Simulation summary

We ran PBEsol+DMFT at 600 K with a fixed double counting on Mn$_{3}$FeGe$_{2}$ [Ibam, orthorhombic] and found that its minimum of the magnetic-ion character at the VBM and at the CBM (DMFT, 0 if gapless or if the gap is set by a wide band) is 0.00 % and its site-averaged persistent magnetic moment μ_Mn in DMFT is 3.12 μ_B.
When Ti3Re2Ga [P4/mmm] is calculated with PBEsol+DMFT at 600 K with a fixed double counting, the minimum of the magnetic-ion character at the VBM and at the CBM (DMFT, 0 if gapless or if the gap is set by a wide band) is 0.00 %.